At the r²SCAN level, CsAu2GaAl (P4/nmm) shows a heat of formation of -0.28 eV per atom.